formula & space group & case & functional & remark & result \\
\hline
monoclinic ZrO$_{2}$ & - & Cl replacing O complexed with Ga replacing Zr (Cl$_\text{O}$–Ga$_\text{Zr}$), charge -1, spin 1/2, on the O site with 3 Zr at a mean 2.09 Å, about C1 symmetry, nucleus: Zr with 7 O at 2.05 to 2.30 Å, 3.29 Å from the atom with the most spin & DD-PBE0 on HSE06 geometries & not checked against measurements; this charge is never the stable one & quadrupolar coupling constant of ⁹¹Zr -21.6 MHz \\
HfZrO$_{4}$ & Pc & Ga replacing Hf complexed with N replacing O (Ga$_\text{Hf}$–N$_\text{O}$), polar orthorhombic phase, Hf and Zr in alternate (001) planes, charge -1, spin 1/2, on the O site with 2 Hf and 1 Zr at a mean 2.11 Å, about C1 symmetry, nucleus: Zr with 6 O at 2.02 to 2.31 Å and 1 N at 2.25 Å, 2.25 Å from the atom with the most spin & HSE06 hybrid DFT & this charge is never the stable one & quadrupolar coupling constant of ⁹¹Zr 24.1 MHz; EFG asymmetry parameter η 0.63; integrated spin magnetization in the atom's Voronoi volume -0.006 electrons; PAW-sphere s spin population of the atom -0.003 electrons; integrated d spin density inside the atomic PAW sphere -0.007 electrons; f-projected spin magnetization within the atom's PAW sphere 0.001 electrons \\
ZrSiO$_{4}$ & I4$_{1}$/amd & Y replacing Zr complexed with the O vacancy (Y$_\text{Zr}$–V$_\text{O}$), charge 0, spin 1/2, about Cs symmetry, nucleus: Zr with 8 O at 2.11 to 2.28 Å, 3.66 Å from the atom with the most spin & r2SCAN on HSE06 geometries & this charge is never the stable one & quadrupolar coupling constant of ⁹¹Zr 23.0 MHz; integrated spin magnetization in the atom's Voronoi volume 0.012 electrons \\
monoclinic HfO$_{2}$ & P2$_{1}$/c & Ba replacing Hf complexed with Zr replacing Hf (Ba$_\text{Hf}$–Zr$_\text{Hf}$), charge -1, spin 1/2, about C1 symmetry, nucleus: Zr with 7 O at 1.93 to 2.28 Å, part of the defect, 4.68 Å from the atom with the most spin & PBEsol on HSE06 geometries & this charge is never the stable one & quadrupolar coupling constant of ⁹¹Zr 40.1 MHz; integrated spin magnetization in the atom's Voronoi volume 0.000 electrons \\